Computed values

Crystal, System, Theory, Remark, log10 of the rate constant from the adsorbed state in s⁻¹ at 250 °C
amorphous HfO2 with 6.7 OH per nm², "reaction [C6H6N]* + GaMe3 → Me* + [C6H6N]GaMe2 (GaMe3 = trimethylgallium) at a full inhibitor layer of aniline (bound by aniline + OH* → C6H6N* + H2O; 4.2 per nm²), 1.19 nm² cell, gas at 10 Pa", transition-state theory on rev-vdW-DF2//r2SCAN+rVV10, "not checked against measurements; from a constrained structure, not a true saddle; one patch of a glass that a learned potential made; with estimated vibrations", -9.5
bare W(110) slab, "reaction HfCpCl3 → Hf(C5H5)Cl2* + Cl* (HfCpCl3 = trichloro(cyclopentadienyl)hafnium) at a full inhibitor layer of butanethiol (bound by BuSH → C4H9S* + ½ H2; 6.1 per nm²), 1.48 nm² surface unit cell, gas-phase pressure of 10 Pa", transition-state theory on optB88-vdW//r2SCAN+rVV10, "not checked against measurements; from a constrained structure, not a true saddle; its electronic state is in doubt; with estimated vibrations", -40.0